First-principles data

Within r2SCAN with semicore states, a Ga atom (bonded to 4 O at 1.81 to 1.90 Å) (the lower in coupling of 2 such) in amorphous Ga-Zn oxide (Ga:Zn = 2:1) (defect-free, quenched sample 1) (remark: such values missed their lab check; a learned potential made the glass) is found to have a ⁷¹Ga quadrupolar coupling constant C_Q of 15.8 MHz.
Within r2SCAN+rVV10, a C atom (in C6H6N; bonded to N and 2 C) of the adsorbed product of the step OH* + aniline → NHPh* + H2O on hydroxylated monoclinic HfO2(-111) surface (2.3 terminal OH/nm², 2.3 bridging OH/nm²) (adsorbate coverage of 0.76 per nm²) (remark: the product may have lower forms) is found to have a bond length d(C-N) of 1.39 angstrom, a d_C-C of 1.41 angstrom and a vertical position with respect to the top non-H surface atom prior to adsorption of 0.9 angstrom.
Within rev-vdW-DF2, Cu(111) with adsorbed CH2CHCC is found to have a q_Bader(ads) of -0.47 e, a ΔΦ (after minus before adsorption) at one adsorbate per 0.9 nm² of -0.68 eV and a highest-frequency harmonic mode of the adsorbate of 3143 cm^-1.
The reaction O-H* + Hf(MeCp)2Me(OMe) → O-Hf(MeCp)2Me* + MeOH (Hf(MeCp)2Me(OMe) = methoxo(methyl)bis(methylcyclopentadienyl)hafnium) on hydroxylated monoclinic ZrO2 (-111) surface with a bridging OH density of 4.5 nm⁻² (cell footprint 1.33 nm²) was studied in r2SCAN+rVV10 (remark: this method missed its lab check on barriers; a lower path may exist; includes a rearrangement of the surface), where its transition-state energy relative to the adsorbed state equals 0.64 eV.